{"compound": "Cd2GeSiP4", "space_group": "I-4", "method": "PET-MAD-S 1.6 (machine-learned potential)", "remark": "without LO-TO splitting", "top zone-centre optical mode [cm⁻¹]": 450}
{"compound": "beta-Sn", "space_group": "I41/amd", "system": "-1% uniaxial strain along [001]", "method": "LDA+SOC", "lowest zone-center optical phonon frequency (negative if imaginary) [cm⁻¹]": 44.88}
{"compound": "Ba₂TeI₂", "space_group": "R3̄m", "method": "PBE0+SOC", "calculated smallest direct gap [eV]": 4.237}
{"compound": "CaRu2SiGe", "space_group": "I4mm", "method": "SevenNet-l3i5 (machine-learned potential)", "incompressibility [GPa]": 116}
{"compound": "MnNi₃Ga₂", "space_group": "P3̄m1", "method": "r²SCAN+rVV10", "cell volume per atom [Å³/atom]": 12}
{"compound": "LaAuSn", "space_group": "P63mc", "system": "+1% biaxial strain in the (0001) plane", "method": "PET-OMat-S (machine-learned potential)", "strain energy [meV atom⁻¹]": 2.176, "mean in-plane stress σ_∥ (positive = tensile) [GPa]": 1.314}
{"compound": "Hg₂MnZnS₂Se₂", "space_group": "P1", "system": "ε_biax = +1.5% in the (001) plane", "method": "r2SCAN meta-GGA", "net spin moment [μ_B/atom]": 0.0}
{"compound": "LiAgGa₂S₄", "space_group": "I4̄2m", "system": "ε_biax = +2.4% in the (001) plane", "method": "SevenNet-l3i5 (machine-learned potential)", "strain energy [meV atom⁻¹]": 5.147, "mean in-plane stress σ_∥ (positive = tensile) [GPa]": 1.601}
{"compound": "InGa₂", "space_group": "R3̄m", "method": "OFR2", "calculated band gap E_g [eV]": 0.0}
{"compound": "TaNbInC", "space_group": "P-6m2", "method": "rev-vdW-DF2", "cell volume per atom [Å³/atom]": 16}
{"compound": "RbLiZnSe₂", "space_group": "I4̄m2", "method": "mBEEF", "cell volume per atom [Å³/atom]": 25}
{"compound": "Fe₅Ni", "space_group": "P4/mmm", "system": "ε_[001] = -1.5%, uniaxial", "method": "HSE06 hybrid DFT", "remark": "not the ground state", "near-Fermi-level density of states (DOS, window half-width ≈ 0.2 eV) [states/eV per atom]": 0.413, "electron spin polarization in an energy window around E_F [%]": -46.32, "maximum local spin moment [μ_B]": 3.256, "strain energy [meV atom⁻¹]": 0.747, "σ_uniaxial (tensile > 0) [GPa]": -0.306}